{"compound": "otherwise clean Si(001)-2×1, strained by +3.0% in its plane", "system": "reaction SiH2* → SiH* + H* (decomposition of an adsorbed fragment; the group's H moves to a surface Si atom that is two bonds from its site) bridging the two atoms of one dimer (Si and Si), 2.51 nm² cell", "method": "r2SCAN+rVV10", "remark": "a bare dimer is flat rather than buckled in some state; on this stretched face a flat dimer may be lower; the path was followed in a higher electronic state", "length of the newly formed H-Si bond in the product [Å]": 1.49}